First-principles data

[optB86b-vdW] wurtzite-stannite Cu2CdSiS4, antimony at the silicon position, 1 in 4 (remark: doubtful: it includes the strain energy of another functional's geometry): substitution energy = 2.4 eV
[DFT (PBEsol)] PtIn2 (Fm-3m), Cu substituting for In, 1 in 16 (remark: doubtful): substitution energy = 1.2 eV
[DFT (PBEsol)] Ni3Ge (I4/mmm), (100) surface, 5.4 Å film: surface energy = 2.1 J/m2
[TPSS] Ga3AlN3As (#8): density of states within about 0.4 eV of the Fermi level = 0.062 states/eV per atom